formula & symmetry & theory & volume [A^3/atom] \\
\hline
HfZrGe2O8 & No. 119 & GGA-PBE & 12.1 \\
In2Al4Ga2As5N3 & No. 6 & GGA-PBEsol & 18.5 \\